Q: What does r2SCAN+rVV10 give for a (100)-oriented surface of Ba6BiSe4 (Cmcm) (terminated by 0.5 Bi (out of Ba6BiSe4) over Ba6Bi0.5Se4 (out of Ba6BiSe4) and Ba6BiSe4)?
A: The isotropic surface stress f (tensile positive) is 0.2 N/m.

Task: estimate the r²SCAN result for the (10-10) surface of SrLaCu2Si2 (P-3m1) (ending in Cu (out of CuSi) over Si (out of CuSi) and SrLa).
Answer: isotropic surface stress f (tensile positive) 0.5 N/m

Task: estimate the r²SCAN result for the (11-20) surface of NaMo3Se3 (P63/m) (ending in Se (out of MoSe) over Se, Mo (out of MoSe) and Mo).
Answer: isotropic surface stress f (tensile positive) -0.2 N/m

Q: What does r²SCAN give for a (210)-oriented surface of ScNiP (Pnma) (terminated by P over Sc)?
A: The isotropic surface stress f (tensile positive) is 1.3 N/m.